DFT results

At the HSE06 level, a cubic MoTa₃(110) slab (Fm-3m, No. 225) (4.6 Å thin film) shows a DOS near E_F (about ±0.2 eV) of 0.924 states/eV per atom.
At the SG4 level, rhombohedral C₂Cr₃ (R-3c, No. 167) shows a DOS near E_F (about ±0.2 eV) of 1.162 states/eV per atom.
According to TM, a (001) film of RhSb (approx. thickness 10 Å, Ge instead of the outermost Sb) (remark: doubtful) has a DOS near E_F (about ±0.2 eV) of 0.490 states/eV per atom.
At the PBEsol level, monoclinic Ga₂PSb (C2/m, No. 12) shows a DOS near E_F (about ±0.2 eV) of 0.424 states/eV per atom and a mean magnitude of the group velocity on the Fermi surface of 9.122 10⁵ m/s.
According to r2SCAN+rVV10+SOC, a rhombohedral Ga₂InRhSc₄(11-20) slab (R-3m, No. 166) (4.7 Å thin film) has a DOS near E_F (about ±0.2 eV) of 0.896 states/eV per atom.
According to PBEsol, a tetragonal Np₂Se₅(001) slab (P4₂/nmc, No. 137) (5.2 Å thin film) has a DOS near E_F (about ±0.2 eV) of 2.418 states/eV per atom and a spin polarization P close to the Fermi level of 95.03 %.
According to AM05, the (100) surface of beta-MoB (Cmcm) (7.8 Å film) has a DOS near E_F (about ±0.2 eV) of 0.630 states/eV per atom.
According to optPBE-vdW, the (10-10) surface of Sc3CoIn3Ge2 (P-62m) (18.2 Å film) has a DOS near E_F (about ±0.2 eV) of 0.417 states/eV per atom.
At the PBEsol level, a (100) film of HfSiW (approx. thickness 10 Å, Zr instead of the outermost Hf) shows a DOS near E_F (about ±0.2 eV) of 0.650 states/eV per atom.
At the r2SCAN level, a tetragonal Co₄Ge₆Mg(001) slab (I-42m, No. 121) (12.9 Å thin film) shows a DOS near E_F (about ±0.2 eV) of 0.363 states/eV per atom.
At the r2SCAN level, a monoclinic Ag₃CoCu₂(100) slab (C2/m, No. 12) (16.4 Å thin film) shows a DOS near E_F (about ±0.2 eV) of 0.367 states/eV per atom, a spin polarization P close to the Fermi level of -23.37 % and a maximum spin magnetic moment on a single atom of 1.939 μB.
At the r2SCAN level, H2V2O5 (C2/m) shows a DOS near E_F (about ±0.2 eV) of 0.202 states/eV per atom, a spin polarization P close to the Fermi level of 100 % and a maximum spin magnetic moment on a single atom of 0.870 μB.